| Compound | Space group | Case | Theory | a_iso(¹⁷O) [MHz] | Axial component of the ¹⁷O hyperfine tensor, (A∥ − A_iso)/2 [MHz] | ¹⁷O quadrupole coupling constant [MHz] | ∫(ρ↑ − ρ↓) dV over the atom's Voronoi cell [electrons] |
|---|---|---|---|---|---|---|---|
| monoclinic HfO2 | No. 14 | Ta on the Hf site neighboring Mg on the Hf site, charge -2, spin 1/2, about C1 symmetry, nucleus: O with 1 Hf at 1.97 Å, 1 Ta at 1.99 Å and 1 Mg at 2.15 Å, 1.99 Å from the atom with the most spin | PBEsol on HSE06 geometries | 4.97 | -2.91 | -1.50 | 0.039 |